First-principles data

Calculations on Zn4SeTe2S (P1) with hybrid DFT (HSE06) yield a calculated energy gap of 1.93 eV.